| Compound | Space group | Functional | Remark | Maximum zone-center phonon frequency (no LO-TO splitting) [1/cm] |
|---|---|---|---|---|
| In3S4 | #12 | PET-OMat-S (machine-learned potential) | without LO-TO splitting | 266 |
| Ag2CsP | #141 | MACE-MPA-0 (machine-learned potential) | doubtful: it relaxed to a cell whose proportions differ from the given one's by over 8%; without LO-TO splitting | 380 |